{"compound": "HfO2", "space_group": "Pca21", "system": "N on O's site, on the O site with 4 Hf neighbours at a mean 2.18 Å, net spin 0 μB at charge +7 and 1 μB at charge +6", "method": "r2SCAN", "remark": "it has rearranged away from the named sites; one charge is never the lowest (negative U); an unsure charge correction; a lower structure may be missing; from an extrapolated curve; such values missed their lab check", "relaxation energy in charge state +7, from the equilibrium geometry of charge state +6 [eV]": 2.07, "relaxation energy in charge state +6, from the equilibrium geometry of charge state +7 [eV]": 4.34}
{"compound": "Ga1 In1 O4 Zn1", "space_group": "P2/m", "system": "Ga-Zn pair (Ga_Zn–Zn_Ga), with its cations ordered, net spin 1 μB at charge +1 and 0 μB at charge 0, in a metastable form at charge +1", "method": "HSE06", "remark": "from an extrapolated curve; such values missed their lab check", "relaxation energy in charge state +1, from the equilibrium geometry of charge state 0 [eV]": 0.71, "Huang–Rhys factor on the q = +1 potential energy surface, starting from the q = 0 structure": 24}
{"compound": "alpha-Al₂O₃", "space_group": "R3̄c", "system": "Ga-H pair (Ga_Al–Hᵢ), net spin 0 μB at charge +1 and 1 μB at charge 0, in a metastable form at charge 0", "method": "r2SCAN", "remark": "one charge is never the lowest (negative U); such values missed their lab check", "relaxation energy in charge state +1, from the equilibrium geometry of charge state 0 [eV]": 1.86, "Huang–Rhys factor on the q = +1 potential energy surface, starting from the q = 0 structure": 31, "effective phonon energy ħΩ in charge state +1, along the +1/0 configuration coordinate [meV]": 55, "effective phonon energy ħΩ in charge state 0, along the +1/0 configuration coordinate [meV]": 50, "FWHM at 0 K of the luminescence from hole capture by a centre of charge 0 [eV]": 0.74}
{"compound": "MgO", "space_group": "Fm-3m", "system": "B on Mg's site, net spin 0 μB at charge +1 and 1 μB at charge 0", "method": "HSE06", "remark": "from an extrapolated curve; such values missed their lab check", "relaxation energy in charge state 0, from the equilibrium geometry of charge state +1 [eV]": 1.83, "Huang–Rhys factor on the q = 0 potential energy surface, starting from the q = +1 structure": 23}